formula & system & method & remark & result \\
\hline
the aqueous cleavage of the Si-N bond of Si(NH2)2(OH)-N(SiH3)2 (a cluster model of silicon nitride) by HF with H3PO4 & 3 further explicit waters, etchant at 1 mol/L, its parts already together, associative path & ωB97M-V/SMD//B3LYP-D4 & this method missed its lab check & electronic energy of adduct INT3 minus the sum of the electronic energies of the isolated reactants -192.4 kJ mol⁻¹; E$_{el}$(TS4, Si–O cleavage) − E$_{el}$(separated reactants) -135.1 kJ mol⁻¹; ΔE(INT4, adduct) vs. separated reactants -155.1 kJ mol⁻¹; electronic energy of the fifth transition state relative to the separated reactants (Si-O forms) -137.8 kJ/mol; ΔE$_{el}$(INT5, adduct) vs. separated reactants -168.3 kJ mol⁻¹; electronic energy of the sixth transition state relative to the separated reactants (2 H transfers) -131.7 kJ/mol \\
cleavage of the Si–N bond in the cluster model Si(SiH$_{3}$)$_{2}$(NH$_{2}$)–NHSiH$_{3}$ of silicon-rich nitride by the anion OH⁻ in water & 3 additional explicit water molecules, 1 M etchant, associative mechanism & ωB97M-V/SMD//B3LYP-D4 & this method missed its lab check & electronic energy of adduct INT3 minus the sum of the electronic energies of the isolated reactants -74.8 kJ mol⁻¹; electronic energy of the fourth transition state (hydrogen transfer) relative to the isolated reactants -46.2 kJ mol⁻¹; ΔE(INT4, adduct) vs. separated reactants -52.0 kJ mol⁻¹; electronic energy of the fifth transition state relative to the separated reactants (2 Si-N bonds break and H transfer) -44.3 kJ/mol; E$_{el}$(product complex) − E$_{el}$(separated reactants) -87.0 kJ mol⁻¹ \\